Calculated properties

monoclinic hafnium oxide [P2_1/c], substitutional Sr on the Hf site paired with Li at an interstitial site, μ_tot(q = 0) = 1 μB, μ_tot(q = -1) = 0 μB, q = -1 in a metastable atomic configuration; HISS (remark: one charge is never the lowest (negative U); such values missed their lab check); vertical emission energy if radiative (electron capture at charge 0): 3.37 eV